Computed values

crystal & symmetry & system & method & remark & result & expt. \\
\hline
MnRh2Ga & Fm-3m & Co substituting for Mn, 1 in 8 & r²SCAN+rVV10 & - & substitution energy 0.9 eV & - \\
CaIrPtSi2 & P4/nmm & (100) surface, 6.1 Å film & PBEsol & - & work function 4.2 eV & - \\
monoclinic SnGe2Si4 & Cm & - & HSE06 & - & calculated widest gap near the Fermi level 0.664 eV; calculated gap between filled and empty levels 0.664 eV & - \\
triclinic ordered AgGaSe1.75S0.25 & P1 & - & PBEsol+D3 & doubtful: it includes the strain energy of another functional's geometry & energy of mixing from AgGaS2 and AgGaSe2 in the Pna21 structure 0.307 meV/atom & - \\
hexagonal ordered Sr0.5Ca0.5Pd2Sn & P-6m2 & - & PBEsol+DMFT & - & largest lasting moment of a d shell in the paramagnet 0.011 μB; largest instantaneous moment of a d shell 0.572 μB & - \\
Ga2AlBAs4 & R3m & - & HSE06 & - & volume 21 Å³ per atom & - \\
Au4Cu5Zn & C2/m & (010) surface, 3.9 Å film & GAM & - & density of states within about 0.2 eV of the Fermi level 0.369 states/eV per atom & - \\
Sr4FePtO8 & Cmmm & - & r²SCAN-L & - & density of states within about 0.4 eV of the Fermi level 0.239 states/eV per atom; spin polarisation near the Fermi level 0.30 %; largest spin moment on one atom 3.065 μB & - \\
tetragonal ordered Sn0.4Ge0.6 & I4_1 & - & HSE06 & - & density of states within about 0.4 eV of the Fermi level 0.027 states/eV per atom & - \\
Sr2MgPd3Ge4 & C222 & La substituting for Sr, 1 in 6 & r²SCAN+SOC & doubtful: it includes the strain energy of another functional's geometry & substitution energy -0.9 eV & - \\
monoclinic AlGa2AsTe3(0 1 0) & Cm & 6.1 Å thick film & r²SCAN & - & ionization potential 4.8 eV & - \\
tetragonal GaIr6Mo & P4/mmm & - & PET-MAD-S 1.6 (machine-learned potential) & - & bulk modulus 264 GPa & - \\
trigonal PtSSe & P3m1 & - & rev-vdW-DF2 & - & density of states within about 0.4 eV of the Fermi level 0.242 states/eV per atom & - \\
tetragonal Ag2MgBa3 & P4/mmm & Pt substitutional on Ag, 1 out of 8 & HSE06 & - & density of states within about 0.4 eV of the Fermi level 0.779 states/eV per atom & - \\
tetragonal Al5Ni2Pt2Ru & P4mm & Sn substitutional on Al (site 2 of 5), with 4% tin & r²SCAN & - & lattice constant a 3.020 Å; lattice constant c 14.56 Å; mean distance from the doped site to its 14 nearest neighbours 2.834 Å; change in volume per atom 1.175 % & - \\
Au3Cu & P63/mmc & - & HSE06 & - & calculated band gap 0.0 eV & Au3Cu (ordered L1_2, Pm-3m): band gap = 0 eV (metallic, no gap) \\
rhombohedral Y3La2(0001) & R-3m & 14.5 Å thick film & BEEF-vdW & - & work function 3.5 eV & - \\
Ca5In & P-1 & - & PBEsol & - & density of states within about 0.4 eV of the Fermi level 0.947 states/eV per atom & - \\
hexagonal InLaO3 & P6_3/mmc & - & TM & - & calculated smallest direct gap 2.483 eV & - \\
hexagonal AlCrTi4N2(11-20) & P-6m2 & 7.3 Å thick film & r²SCAN & doubtful & work function 3.3 eV & - \\
trigonal ordered Ta0.5Nb0.5MoP2 & P3m1 & Cl substitutional on P (site 3 of 8), with 12.5% chlorine & PBEsol+SOC & - & density of states within about 0.4 eV of the Fermi level 0.479 states/eV per atom & - \\
rhombohedral V2Ti2C3N & R-3m & neutral vanadium-on-Ti antisite defect, 32 atoms/cell & r²SCAN & - & mean outward shift of the defect site's first shell of neighbours -0.018 Å; largest shift of a host atom 0.060 Å & - \\
PdPtMg3 & - & (001)-oriented film, t_film ≈ 9 Å, surface ∥ parent {110}_tet, Ag replacing the outermost Mg & PBEsol & - & work function 4.7 eV & - \\
CrB-type SrGe(0 0 1) & Cmcm & 10.3 Å thick film & r²SCAN & - & calculated band gap 0.0 eV & - \\